Calculated properties

gas-phase reaction ZnHF → ZnH + F
functional: r²SCAN-D4//PBE0-D3(BJ)
enthalpy of bond dissociation at 298 K: 532.2 kJ/mol

the gas-phase reaction Sc(iPr-fmd)3 → Sc(iPr-fmd)2 + iPr-fmd, iPr-fmd: N,N'-diisopropylformamidinato
functional: PBE0-D3(BJ)
remark: not checked against measurements
enthalpy of bond dissociation at 298 K: 461.3 kJ/mol
entropy change of the reaction at 298 K and 1 bar: 261 J/(mol K)

gas-phase reaction TiCp2(OH)2 → TiCp2(OH) + OH
functional: CCSD(T)//PBE0-D3(BJ)
remark: not checked against measurements
enthalpy of bond dissociation at 298 K: 338.9 kJ/mol

gas-phase reaction GeMe2(OMe)2 → GeMe2(OMe) + OMe
functional: CCSD(T)//PBE0-D3(BJ)
remark: not checked against measurements
enthalpy of bond dissociation at 298 K: 405.2 kJ/mol

gas-phase reaction WCl5(CO) → WCl5 + CO
functional: r²SCAN-D4//PBE0-D3(BJ)
remark: this method missed its lab check; spin-orbit coupling is treated only roughly
enthalpy of bond dissociation at 298 K: 56.3 kJ/mol

gas-phase reaction BiH2 → BiH + H
functional: r²SCAN-D4//PBE0-D3(BJ)
remark: not checked against measurements; spin-orbit coupling is treated only roughly
enthalpy of bond dissociation at 298 K: 201.8 kJ/mol

gas-phase reaction TeH(SiMe3) → TeH + SiMe3
functional: ωB97M(2)//PBE0-D3(BJ)
remark: spin-orbit coupling is treated only roughly
enthalpy of bond dissociation at 298 K: 290.8 kJ/mol

gas-phase reaction ZnMe(NCO) → ZnMe + NCO
functional: ωB97M(2)//PBE0-D3(BJ)
remark: not checked against measurements
enthalpy of bond dissociation at 298 K: 454.3 kJ/mol

gas-phase reaction MgCp(SiMe3) → MgCp + SiMe3
functional: r²SCAN-D4//PBE0-D3(BJ)
remark: not checked against measurements
enthalpy of bond dissociation at 298 K: 215.9 kJ/mol

gas-phase reaction ZrMe(NMe2)3 → ZrMe(NMe2)2 + NMe2
functional: CCSD(T)//PBE0-D3(BJ)
remark: not checked against measurements
enthalpy of bond dissociation at 298 K: 385.4 kJ/mol

gas-phase reaction Y(iPr-amd)3 → Y(iPr-amd)2 + iPr-amd, iPr-amd: N,N'-diisopropylacetamidinato
functional: ωB97M(2)//PBE0-D3(BJ)
remark: not checked against measurements; the functionals disagree widely
enthalpy of bond dissociation at 298 K: 506.0 kJ/mol

gas-phase reaction Fe(thd)2 → Fe(thd) + thd, thd: 2,2,6,6-tetramethyl-3,5-heptanedionato
functional: ωB97M(2)//PBE0-D3(BJ)
remark: not checked against measurements; a ground state's spin is unsure
enthalpy of bond dissociation at 298 K: 480.8 kJ/mol

gas-phase reaction Ge(NMe2)(OiPr)3 → Ge(NMe2)(OiPr)2 + OiPr
functional: CCSD(T)//PBE0-D3(BJ)
remark: not checked against measurements
enthalpy of bond dissociation at 298 K: 400.9 kJ/mol

gas-phase reaction HfI(NMe2)3 → Hf(NMe2)3 + I
functional: ωB97M-V//PBE0-D3(BJ)
remark: not checked against measurements
enthalpy of bond dissociation at 298 K: 399.7 kJ/mol
Δ_rG (298 K, 1 bar): 358 kJ/mol
Δ_rG (500 K, 1 bar): 328 kJ/mol
Δ_rG (700 K, 1 bar): 298 kJ/mol

the gas-phase reaction SiH2Cl2 → SiH2Cl + Cl
functional: ωB97M-V//PBE0-D3(BJ)
enthalpy of bond dissociation at 298 K: 467.4 kJ/mol
Δ_rG (298 K, 1 bar): 426 kJ/mol
Δ_rG (500 K, 1 bar): 397 kJ/mol
Δ_rG (700 K, 1 bar): 368 kJ/mol

gas-phase reaction W(NtBu)2Cl2 → W(NtBu)2Cl + Cl
functional: CCSD(T)//PBE0-D3(BJ)
enthalpy of bond dissociation at 298 K: 436.0 kJ/mol

the gas-phase reaction Be(NEtMe)2 → Be(NEtMe) + NEtMe
functional: ωB97M(2)//PBE0-D3(BJ)
remark: not checked against measurements
enthalpy of bond dissociation at 298 K: 428.8 kJ/mol

gas-phase reaction LaCl2(NHtBu) → LaCl2 + NHtBu
functional: ωB97M(2)//PBE0-D3(BJ)
remark: not checked against measurements
enthalpy of bond dissociation at 298 K: 396.7 kJ/mol

gas-phase reaction In(tBu)3 → In(tBu)2 + tBu
functional: ωB97M-V//PBE0-D3(BJ)
remark: not checked against measurements
enthalpy of bond dissociation at 298 K: 207.5 kJ/mol
Δ_rG (298 K, 1 bar): 144 kJ/mol
Δ_rG (500 K, 1 bar): 100 kJ/mol
Δ_rG (700 K, 1 bar): 56 kJ/mol

gas-phase reaction BiMe2(CF3) → BiMe2 + CF3
functional: PBE0-D3(BJ)
remark: not checked against measurements
enthalpy of bond dissociation at 298 K: 211.9 kJ/mol
entropy change of the reaction at 298 K and 1 bar: 171 J/(mol K)

gas-phase reaction Hf(NHtBu)4 → Hf(NHtBu)3 + NHtBu
functional: r²SCAN-D4//PBE0-D3(BJ)
remark: not checked against measurements
enthalpy of bond dissociation at 298 K: 387.3 kJ/mol

gas-phase reaction GeMe3(OiPr) → GeMe3 + OiPr
functional: ωB97M(2)//PBE0-D3(BJ)
remark: not checked against measurements
enthalpy of bond dissociation at 298 K: 404.8 kJ/mol

gas-phase reaction ZrEt3 → ZrEt2 + Et
functional: PBE0-D3(BJ)
remark: not checked against measurements; a ground state's spin is unsure
enthalpy of bond dissociation at 298 K: 257.5 kJ/mol
entropy change of the reaction at 298 K and 1 bar: 146 J/(mol K)

the gas-phase reaction WCl2 → WCl + Cl
functional: ωB97M-V//PBE0-D3(BJ)
remark: a ground state's spin is unsure
enthalpy of bond dissociation at 298 K: 440.4 kJ/mol
Δ_rG (298 K, 1 bar): 407 kJ/mol
Δ_rG (500 K, 1 bar): 383 kJ/mol
Δ_rG (700 K, 1 bar): 359 kJ/mol